Within DFT-PBEsol, the (100) surface of Pd8As2P (space group C2/m) (13.5 Å film) is found to have a surface energy σ of 1.28 J m⁻². The (001) surface plane of indium vanadate-V (4.9-Å-thick slab) was studied in N12 (remark: doubtful: it includes the strain energy of another functional's geometry), where its surface energy σ equals 0.52 J m⁻². The (10-10) surface of CaMgAl (space group P-62m) (6.8 Å film) was studied in SG4 (remark: doubtful: it includes the strain energy of another functional's geometry), where its surface energy σ equals 0.99 J m⁻². The (001) surface plane of LaSbO4 (lanthanum orthoantimonate) (space group C2/c, no. 15) (8.2-Å-thick slab) was studied in SevenNet-0 (machine-learned potential), where its surface energy σ equals 0.93 J m⁻². Within DFT-HSE06, the (101) surface plane of Ag2 Ca3 Zn1 (space group P4/mmm, no. 123) (13.8-Å-thick slab) (remark: doubtful: it includes the strain energy of another functional's geometry) is found to have a surface energy σ of 0.73 J m⁻². Within r²SCAN+D3(BJ)-ATM, the (010) surface of Ga5AlP4As2 (space group Cm) (17.5 Å film) (remark: doubtful: it includes the strain energy of another functional's geometry) is found to have a surface energy σ of 0.91 J m⁻². Within DFT-r2SCAN, the (10-10) surface plane of Ca1 Cu1 In1 (space group P-62m, no. 189) (6.4-Å-thick slab) is found to have a surface energy σ of 0.93 J m⁻². Within SevenNet-0 (machine-learned potential), the (11-20) surface plane of Br6 Ge1 Rb1 Sb1 (space group P312, no. 149) (7.2-Å-thick slab) is found to have a surface energy σ of 0.03 J m⁻². Within DFT-PBEsol, the (11-20) surface plane of Ca1 Ni3 Sr1 (space group P3m1, no. 156) (8.0-Å-thick slab) is found to have a surface energy σ of 1.10 J m⁻². Within DFT-r2SCAN, the (100) surface of Ca4Pd2N (space group I4/mmm) (11.7 Å film) (remark: doubtful: it includes the strain energy of another functional's geometry) is found to have a surface energy σ of 0.66 J m⁻². Within DFT-r2SCAN, the (11-20) surface of CoCu2Al (space group R3m) (7.8 Å film) (remark: doubtful: it includes the strain energy of another functional's geometry) is found to have a surface energy σ of 1.65 J m⁻². Within PET-MAD-S 1.6 (machine-learned potential), the (100) surface plane of Ag1 Au1 Zr2 (space group I4/mmm, no. 139) (10.6-Å-thick slab) is found to have a surface energy σ of 1.56 J m⁻². The (010) surface plane of Pt1 Si1 Y2 (space group Amm2, no. 38) (7.9-Å-thick slab) was studied in rev-vdW-DF2 (remark: doubtful: it includes the strain energy of another functional's geometry), where its surface energy σ equals 1.53 J m⁻². The (110) surface of Y2PtAl (space group P4/mmm) (10.0 Å film) was studied in DFT-HSE06 (remark: doubtful: it includes the strain energy of another functional's geometry), where its surface energy σ equals 1.20 J m⁻². Within DFT-HSE06, the (11-20) surface plane of Au1 Si1 Y1 (space group P6_3mc, no. 186) (6.4-Å-thick slab) (remark: doubtful: it includes the strain energy of another functional's geometry) is found to have a surface energy σ of 1.51 J m⁻². The (010) surface plane of Al2 O7 Si2 (space group P2_1/c, no. 14) (4.7-Å-thick slab) was studied in N12-SX (remark: doubtful: it includes the strain energy of another functional's geometry), where its surface energy σ equals 0.90 J m⁻².